## K6Fe2O5 in Cm, +0.8% uniaxial strain along [001]
r2SCAN results
net magnetic moment: 0.00 μB per atom

## InCuFe2S4 (indium copper iron sulfide) in I-42m
vdW-DF2 results
net magnetic moment: 0.00 μB per atom

## Cr-Rh-Ni compound CrRhNi2 in F222, +2.4% (001) biaxial strain, out-of-plane dimension fixed
r2SCAN results
net magnetic moment: 0.21 μB per atom

## Mo2NbVSe8 (molybdenum niobium vanadium selenide) in Pmm2
r2SCAN results
net magnetic moment: 0.11 μB per atom

## HfTaMn2 in I41/amd
MGGAC results
net magnetic moment: 0.12 μB per atom

## Ti-Co-Ir-Al compound Ti3Co3IrAl in C222_1
PBEsol results
net magnetic moment: 0.34 μB per atom

## Nb-Ru-Co-Ir compound NbRuCoIr in F-43m
LDA results
net magnetic moment: 0.26 μB per atom

## V3Se2Te4 in P3m1, fixed Mo3Se2Te4 cell
rev-vdW-DF2 results
net magnetic moment: 0.29 μB per atom

## Co5In2Ni in R3m, -1% biaxial strain in the (10-10) plane
HSE06 results
net magnetic moment: 1.33 μB per atom

## TiCo5Al4 in P4/mmm
PBEsol results
net magnetic moment: 0.04 μB per atom

## VTi2Si2C5 in P3m1, +3% (11-20) biaxial strain, out-of-plane dimension fixed
r2SCAN results
net magnetic moment: 0.09 μB per atom

## alpha-O in C2/m
r²SCAN0 results
net magnetic moment: 1.00 μB per atom

## UPdSb2 (uranium palladium antimonide) in P4/nmm
LDA (VWN) results
net magnetic moment: 0.00 μB per atom

## Hf-Mn-Co-Pt compound HfMnCoPt in Pmmm
PBEsol+SOC results
net magnetic moment: 0.94 μB per atom

## Ti-Ta-Ni-Ga compound TiTaNiGa5 in P4/mmm, fixed TiTaNiAl5 cell
PBEsol results
net magnetic moment: 0.10 μB per atom

## Mn5Ge (manganese germanide) in R32
HSE06 results
remark: not the ground state
net magnetic moment: 3.41 μB per atom